Calculated properties

compound & space group & method & result \\
\hline
Ba4AgPbP (barium silver lead phosphide) & I2_12_12_1 & DFT (r2SCAN) & calculated band gap 0.3 eV \\
Ti-Rh compound TiRh & Cmcm & DFT (r2SCAN) & square root of the Fermi-surface average of v_F² 2.62 10⁵ m/s \\
Li-Pd-Cu compound LiPdCu6 & I4/mmm & DFT (r2SCAN) & heat of formation -0.1 eV/atom \\
SrGa2As2 & R-3m & hybrid DFT (HSE06) & calculated E_g^dir 0.20 eV \\